First-principles data

HSE06 run on BaSr2AlO4F [I4/mcm, no. 140] finished: calculated E_gap = 6.12 eV
HSE06 run on rubidium strontium arsenide RbSrAs [P4/nmm, no. 129] finished: calculated E_gap = 1.46 eV
PBE run on KMnSb [P4/nmm] finished: net spin moment = 0.00 μB per atom
r2SCAN run on HoSF [P4/nmm, no. 129] finished: crystal density = 7.52 g cm⁻³, energy above the lowest-energy combination of other phases = -15 meV/atom [experimental value: density = 7.46 g/cm³ (tetragonal PbFCl type, X-ray density)]
HSE06 run on SrCa(OH)4 [I4_1/a, no. 88] finished: calculated E_gap = 6.18 eV
r2SCAN run on CuNi3O4 [Pm-3m] finished: volume per atom = 9.1 Å^3/atom
r2SCAN run on barium cobalt sulfide BaCoS2 [Pmmn, no. 59] finished: minimum matching area on Ni(001) within 2% lattice mismatch = 230 Å², misfit strain for the best simple lattice match to Ni(001) = 14.8 %
r2SCAN+U run on AlCrO3 [R-3] finished: ε_misfit on Ni(111) (best match with symmetry retained) = 1.3 %, minimum matching area on Ni(111) within 2% lattice mismatch = 21 Å², lattice mismatch strain with Ni(111) for the best simple match that retains symmetry = 1.3 %, misfit strain for the best simple lattice match to Ni(111) = 1.3 %